First-principles data

transition-state theory on rev-vdW-DF2//r2SCAN+rVV10 predicts that (tert-butylimido)tris(dimethylamido)tantalum adsorbed on a full inhibitor layer of butanethiol (bound by BuSH → C4H9S* + ½ H2; 5.9 per nm²), less one molecule per cell, on bare Mo(110) (1.54 nm² cell, gas at 10 Pa) (remark: not checked against measurements; its electronic state is in doubt; with estimated vibrations) has a log₁₀ of the equilibrium fractional surface coverage of the undissociated molecule at 250 °C, reactions excluded of -10.8.
transition-state theory on r2SCAN+rVV10 predicts that MoO2Cl2 adsorbed on a full inhibitor layer of butanethiol (bound by BuSH → C4H9S* + ½ H2; 6.5 per nm²), less one molecule per cell, on pristine (110) surface of NiAl (0.92 nm² cell, gas at 10 Pa) (remark: not checked against measurements; it binds more strongly between the inhibitors; the adsorbed precursor is ionized, so this holds only at about one per cell; the reference layer relaxed to a lower form; with estimated vibrations) has a log₁₀ of the equilibrium fractional surface coverage of the undissociated molecule at 400 °C, reactions excluded of -6.9.
transition-state theory on r2SCAN+rVV10 predicts that MoOCl4 adsorbed on aminated (001) facet of monoclinic HfO2 with bridge sites occupied by NH2 at 3.8 groups/nm² and OH at 3.8 groups/nm² (1.06 nm² cell, gas at 10 Pa) (remark: not checked against measurements; the slab has a lower form) has a log₁₀ of the equilibrium fractional surface coverage of the undissociated molecule at 250 °C, reactions excluded of -2.2.
transition-state theory on r2SCAN+rVV10 predicts that tricarbonyl(trimethylenemethane)ruthenium adsorbed on a full inhibitor layer of (tert-butyl)(dimethylamino)dimethylsilane (bound by SiMe2(tBu)(NMe2) → SiC8H20N* + ½ H2; 1.9 per nm²), less one molecule per cell, on bare Ru(0001) (1.57 nm² cell, gas at 10 Pa) (remark: not checked against measurements; with estimated vibrations) has a log₁₀ of the equilibrium fractional surface coverage of the undissociated molecule at 250 °C, reactions excluded of 0.0.
transition-state theory on rev-vdW-DF2//r2SCAN+rVV10 predicts that MoCl5 adsorbed on a full inhibitor layer of (dimethylamino)dimethyl(3,3,3-trifluoropropyl)silane (bound by SiMe2(C2H4CF3)(NMe2) → SiC6H13NF3* + CH3*; 1.3 per nm²) on bare W(110) (1.48 nm² cell, gas at 10 Pa) (remark: not checked against measurements; the inhibitors move aside, over an unknown barrier; with estimated vibrations) has a log₁₀ of the equilibrium fractional surface coverage of the undissociated molecule at 400 °C, reactions excluded of 0.0.
transition-state theory on r2SCAN+rVV10 predicts that MoO2Cl2 adsorbed on a full inhibitor layer of (dimethylamino)trimethylsilane (bound by SiMe3(NMe2) → SiC5H14N* + H*; 2.7 per nm²) on unpassivated (111)-oriented CoSi2 with a terminal Si-Co-Si trilayer (1.10 nm² cell, gas at 10 Pa) (remark: not checked against measurements; it binds more strongly between the inhibitors; rates may be too high at low temperature; with estimated vibrations) has a log₁₀ of the equilibrium fractional surface coverage of the undissociated molecule at 400 °C, reactions excluded of -9.7.
transition-state theory on optB88-vdW//r2SCAN+rVV10 gives 3-hexyne adsorbed on bare cubic TaN(100), distorted (1.54 nm² cell, gas at 10 Pa) (remark: not checked against measurements; a structure isn't fully relaxed; its electronic state is in doubt; the ideal slab's distortion is peculiar to this cell) a log₁₀ of the equilibrium fractional surface coverage of the undissociated molecule at 250 °C, reactions excluded of 0.0.
transition-state theory on r2SCAN+rVV10 gives hydridodimethylaluminium adsorbed on a full inhibitor layer of butanethiol (bound by BuSH → C4H9S* + ½ H2; 5.6 per nm²), less one molecule per cell, on pristine (100) surface of TiN (1.78 nm² cell, gas at 10 Pa) (remark: not checked against measurements; the reference layer relaxed to a lower form; with estimated vibrations) a log₁₀ of the equilibrium fractional surface coverage of the undissociated molecule at 250 °C, reactions excluded of -4.0.